Within GGA-PBEsol, MgAgLa4HgSn (Pmmm, orthorhombic) (remark: doubtful: the cell and its end members may not have kept one structure) is found to have a mixing energy relative to Mg2La4HgSn and Ag2La4HgSn in the Pmmm structure of 16.82 meV atom⁻¹.